DFT results

At the optB88-vdW level, YLuGe2 (space group #51) ((1,1) superlattice) (remark: doubtful: the cell isn't fully relaxed) shows a density of states within about 0.4 eV of the Fermi level of 0.498 states/eV per atom.
According to r²SCAN, CoCu2Al2 (space group #44) has a density of states within about 0.4 eV of the Fermi level of 0.442 states/eV per atom.
According to DFT-LDA, RuIrNi4Al2C (space group #99) ((1,1) superlattice) has a density of states within about 0.4 eV of the Fermi level of 0.675 states/eV per atom.
At the TPSS level, SrCuP (space group #187) shows a density of states within about 0.4 eV of the Fermi level of 0.257 states/eV per atom.
At the r²SCAN level, Ni2Zn2Ge (space group #164) shows a density of states within about 0.4 eV of the Fermi level of 0.442 states/eV per atom.
According to r²SCAN, Zn2VS4 (space group #82) has a density of states within about 0.4 eV of the Fermi level of 0.242 states/eV per atom, a spin polarisation near the Fermi level of 99.96 % and a largest spin moment on one atom of 1.099 μB.
At the r²SCAN level, VNiGe (space group P-6m2) shows a density of states within about 0.4 eV of the Fermi level of 0.989 states/eV per atom.
At the AM05 level, Mn2CoRhZn4 (space group P4/mmm) (2 + 2 superlattice) shows a density of states within about 0.4 eV of the Fermi level of 0.661 states/eV per atom, a spin polarisation near the Fermi level of -46.36 % and a largest spin moment on one atom of 3.539 μB.
According to vdW-DF-cx, B1 scandium nitride has a density of states within about 0.4 eV of the Fermi level of 0.039 states/eV per atom, a shear modulus (Hill average) of 166.7 GPa, a Young's modulus (Hill average) of 394.9 GPa, an elastic constant C11 of 424.2 GPa, an elastic constant C12 of 100.7 GPa and an elastic constant C44 of 170.1 GPa.
According to GGA-PBEsol, Fe2Co4ZnSi (space group #123) ((1,1) superlattice) has a density of states within about 0.4 eV of the Fermi level of 0.547 states/eV per atom, a spin polarisation near the Fermi level of -19.53 %, a largest spin moment on one atom of 2.742 μB, a magnetocrystalline anisotropy (positive for an easy axis) of -0.002 meV/atom, a magnetocrystalline anisotropy per volume (positive for an easy axis) of -0.023 MJ/m³ and an orbital moment of the most magnetic element of 0.049 μB.
At the WC level, Hf4AgHgN2 (space group #187) ((1,1) superlattice) shows a density of states within about 0.4 eV of the Fermi level of 0.454 states/eV per atom.
According to TM, BaAg2SbAs (space group #123) ((2,2) superlattice) has a density of states within about 0.4 eV of the Fermi level of 0.353 states/eV per atom.
According to v2-sregTM, Sc4Hf2TlIn (space group #123) ((3,3) superlattice) has a density of states within about 0.4 eV of the Fermi level of 1.003 states/eV per atom.
At the OFR2 level, ordered Hf2Zr0.5Ti0.5N (space group #65) ((2,2) superlattice) shows a density of states within about 0.4 eV of the Fermi level of 0.595 states/eV per atom.
According to rMS-RPBEl, RuPtCuAl3 (space group #65) ((2,2) superlattice) has a density of states within about 0.4 eV of the Fermi level of 0.302 states/eV per atom.
According to r²SCAN, Ta4Mn3Fe (space group #47) has a density of states within about 0.4 eV of the Fermi level of 0.431 states/eV per atom, a spin polarisation near the Fermi level of 43.34 % and a largest spin moment on one atom of 1.310 μB.
According to GGA-PBEsol, Tm2PdPtSb2 (space group #115) ((1,1) superlattice) has a density of states within about 0.4 eV of the Fermi level of 2.499 states/eV per atom, a spin polarisation near the Fermi level of -83.25 % and a largest spin moment on one atom of 1.502 μB.
At the HSE03+SOC level, Zr2NbVC2N2 (space group #25) ((1,1) superlattice) shows a density of states within about 0.4 eV of the Fermi level of 0.295 states/eV per atom.
According to GGA-PBEsol, NbVFe (space group #123) ((1,1) superlattice) has a density of states within about 0.4 eV of the Fermi level of 0.994 states/eV per atom, a spin polarisation near the Fermi level of 23.08 %, a largest spin moment on one atom of 1.168 μB, a magnetocrystalline anisotropy (positive for an easy axis) of 0.004 meV/atom, a magnetocrystalline anisotropy per volume (positive for an easy axis) of 0.051 MJ/m³ and an orbital moment of the most magnetic element of 0.018 μB.
According to DFT-LDA, MnFe2 (space group #69) has a density of states within about 0.4 eV of the Fermi level of 1.328 states/eV per atom, a spin polarisation near the Fermi level of 36.13 % and a largest spin moment on one atom of 2.085 μB.
At the GGA-PBEsol level, L12 VCo3 shows a density of states within about 0.4 eV of the Fermi level of 1.011 states/eV per atom.
At the AM05 level, Y2Hf4C3N3 (space group #10) ((1,1) superlattice) shows a density of states within about 0.4 eV of the Fermi level of 0.167 states/eV per atom.
At the DFT-LDA level, ordered Zr2Si0.5Ge0.5 (space group #125) ((1,1) superlattice) shows a density of states within about 0.4 eV of the Fermi level of 0.595 states/eV per atom.
According to DFT-LDA, Ca2Sn2AsP (space group P4mm) has a density of states within about 0.4 eV of the Fermi level of 0.238 states/eV per atom, a shear modulus (Hill average) of 30.97 GPa, a Young's modulus (Hill average) of 77.48 GPa, an elastic constant C11 of 90.56 GPa, an elastic constant C12 of 56.20 GPa and an elastic constant C13 of 15.37 GPa.
According to vdW-DF-cx, Cu4NiAg (space group #38) has a density of states within about 0.4 eV of the Fermi level of 0.452 states/eV per atom.
At the HLE17 level, Zr6Ge2N (space group #162) shows a density of states within about 0.4 eV of the Fermi level of 0.902 states/eV per atom.
According to MS-B86bl, IrCo4 (space group #87) has a density of states within about 0.4 eV of the Fermi level of 0.968 states/eV per atom, a spin polarisation near the Fermi level of -31.78 % and a largest spin moment on one atom of 1.835 μB.
According to r2SCAN+SOC, Ba3PtPd4Au4 (space group #3) ((2,2) superlattice) has a density of states within about 0.4 eV of the Fermi level of 0.303 states/eV per atom.
At the r2SCAN+rVV10 level, NbNi3 (space group P63/mmc) shows a density of states within about 0.4 eV of the Fermi level of 0.565 states/eV per atom.
At the r2SCAN+D3(BJ) level, ZrGe (space group Pnma) shows a density of states within about 0.4 eV of the Fermi level of 0.290 states/eV per atom.
At the HSE level, Sc2AuTl (space group #123) shows a density of states within about 0.4 eV of the Fermi level of 0.514 states/eV per atom.
According to LAK, Ta4CoNi (space group #67) ((1,1) superlattice) has a density of states within about 0.4 eV of the Fermi level of 0.857 states/eV per atom.